Computed values

| crystal | symmetry | case | measured | theory | result |
|---|---|---|---|---|---|
| LaY2NC2 | P-3m1, trigonal | (0001)-plane biaxial strain: -1% | - | r2SCAN | wavenumber of the lowest-lying optical phonon at the Brillouin zone centre (negative if imaginary) 103.3 cm-1 |
| LiAgGa2Te4 | I-4 | - | - | MACE-MPA-0 (machine-learned potential) | wavenumber of the lowest-lying optical phonon at the Brillouin zone centre (negative if imaginary) 38.25 cm-1 |
| SnN2 | Pa-3 | - | - | r2SCAN | wavenumber of the lowest-lying optical phonon at the Brillouin zone centre (negative if imaginary) 154.1 cm-1; lattice thermal conductivity (κ_xx + κ_yy + κ_zz)/3 at 300 K 56.64 W/(m·K); average lattice thermal conductivity of the isotopically pure crystal at 300 K 64.16 W/(m·K) |
| RbAlC2O6 | R-3, rhombohedral | - | - | PBEsol | wavenumber of the lowest-lying optical phonon at the Brillouin zone centre (negative if imaginary) 87.05 cm-1; mean high-frequency relative permittivity 2.608; n_∞ (orientational average) 1.615; refractive index difference n_e − n_o -0.171 |
| HfTiGe4 | Amm2 | -1.2% biaxial strain in the (001) plane | - | PBEsol | wavenumber of the lowest-lying optical phonon at the Brillouin zone centre (negative if imaginary) 95.14 cm-1 |
| SrZrCu2 | P4/mmm | - | - | HSE06 | wavenumber of the lowest-lying optical phonon at the Brillouin zone centre (negative if imaginary) 69.08 cm-1 |
| Sr2ZrTiO6 | C2/m, monoclinic | - | - | PBEsol | wavenumber of the lowest-lying optical phonon at the Brillouin zone centre (negative if imaginary) 60.80 cm-1; mean high-frequency relative permittivity 5.363; n_∞ (orientational average) 2.316 |
| γ-MoC | P-6m2, hexagonal | (10-10)-plane biaxial strain: +1% | - | PBEsol | wavenumber of the lowest-lying optical phonon at the Brillouin zone centre (negative if imaginary) 519.7 cm-1 |
| In4AlP4As | Imm2 | - | - | r2SCAN | wavenumber of the lowest-lying optical phonon at the Brillouin zone centre (negative if imaginary) 50.51 cm-1; lattice thermal conductivity (κ_xx + κ_yy + κ_zz)/3 at 300 K 23.30 W/(m·K); average lattice thermal conductivity of the isotopically pure crystal at 300 K 23.35 W/(m·K) |
| A-type La2O3 | - | +1.5% axial strain along [1-100] at fixed cross-section | unstrained La2O3 (P-3m1): electronic permittivity = 4 (refractive index squared), refractive index = 1.89 (at 2000 nm) | PBEsol | wavenumber of the lowest-lying optical phonon at the Brillouin zone centre (negative if imaginary) 101.3 cm-1; mean high-frequency relative permittivity 4.878; n_∞ (orientational average) 2.208 |
| Sr2LuWO6 | C2/m, monoclinic | - | - | PET-OMAD-S (machine-learned potential) | wavenumber of the lowest-lying optical phonon at the Brillouin zone centre (negative if imaginary) 81.07 cm-1 |
| LiSb3O4Cl2 | Amm2, orthorhombic | - | - | r2SCAN | wavenumber of the lowest-lying optical phonon at the Brillouin zone centre (negative if imaginary) 80.00 cm-1; mean high-frequency relative permittivity 5.144; n_∞ (orientational average) 2.268 |